Calculated properties

RPA@r2SCAN gives hexagonal-diamond Ge (P6_3/mmc) (2H diamond input geometry) an energy difference ΔE relative to the diamond-type (A4) structure of 17.61 meV per atom.
PET-OMat-S (machine-learned potential) predicts that Ta2Mn (I4/mmm) has an atomic volume of 15.7 Å³ per atom.
r²SCAN gives corundum-type Ti2O3 a DOS within ~0.4 eV of EF of 0.533 states/eV per atom and a Γ-point frequency of the computational cell's topmost phonon branch of 549.5 cm-1.
HSE gives Sc3SiO (Pm-3m) an atomic volume of 15.8 Å³ per atom.